Computed values

Compound, Symmetry, Case, Theory, Remark, Result
cyclo[CCCH2CHCCHCH2CH] adsorbed on Pt(111), -, -, rev-vdW-DF2, -, minimum bond length from adsorbed-species carbon to surface platinum 2.00 Å; maximum C-C bond length within the adsorbate 1.53 Å
α-Al2O3, R-3c, "Au on Al's site, charge 0, spin 1, about C3 symmetry, nucleus: Al with 6 O at 1.84 to 1.97 Å, 2.85 Å from the atom with the most spin, mean of 3 alike", r2SCAN on HSE06 geometries, the isotropic part lacks core polarization, ²⁷Al isotropic hyperfine coupling constant -4.24 MHz; ²⁷Al dipolar hyperfine coupling b (A_∥ = a_iso + 2b) 0.49 MHz
"a 2-atom Pt cluster on W(110), with half a layer of O in threefold hollows (2×1)", -, lowest heaped or upright form, r2SCAN+rVV10, -, "shortest Pt-Pt distance in the cluster 2.38 Å; shortest distance to a surface W atom 2.51 Å; net atomic charge summed over the cluster, Bader method -0.69 e; Hirshfeld-partitioned net spin moment on the supported cluster 0.7 μ_B; cluster adhesion energy referenced to the unrelaxed gas-phase cluster in its supported shape (positive means bound) 4.90 eV"
rutile SnO2, P42/mnm, "F on O's site next to In on Sn's site, charge +1, spin 1/2, about Cs symmetry, nucleus: Sn with 5 O at 2.00 to 2.06 Å and 1 F at 2.17 Å, 3.91 Å from the atom with the most spin", DD-PBE0 on HSE06 geometries, the isotropic part lacks core polarization, isotropic ¹¹⁹Sn hyperfine coupling constant A_iso 10.8 MHz; axial component b of the tin-119 hyperfine tensor (A∥ = A_iso + 2b) -0.33 MHz
zircon-type ZrSiO4, -, point defect Mn_i, HSE06, a lower state may be missing; this method missed its lab check on levels, zero-phonon transition energy for hole capture by the q = +1 defect 4.18 eV; E_rel (h⁺ capture at q = +1) 0.93 eV; mean energy of the phonons coupled to hole capture by a centre of charge +1 73 meV; lower limit on the Huang–Rhys factor for hole capture by a center of charge +1 12.7; classical activation energy for non-radiative capture of a hole by the defect with charge +1 2.83 eV; vertical emission energy for radiative hole capture by the +1 state 3.25 eV
Hf on Ru's site in amorphous Ru80P20, -, mean over sites, PBEsol on r2SCAN geometries, not checked against measurements; a learned potential made the glass; sites were chosen for an easy hop of the host's atom, "defect-pair binding energy with a neighbouring V_Ru (positive: attractive, negative: repulsive) 0.34 eV"
otherwise clean Si(001) 2×1, -, "reaction F* + H* → HF(g) (recombinative desorption) at neighbouring atoms of two dimers in one row (Si-F and Ge-H), lateral cell size 2.36 nm²", rev-vdW-DF2//r2SCAN+rVV10, not checked against measurements; the reference surface relaxed to a lower form, "reaction energy to the separated products 2.02 eV; E_adsorbed products − E_reactants, before desorption 1.93 eV; volatile by-product desorption energy 0.09 eV"
gaseous TiBrI3, -, -, ωB97X-D3(BJ), -, dipole moment 0.37 D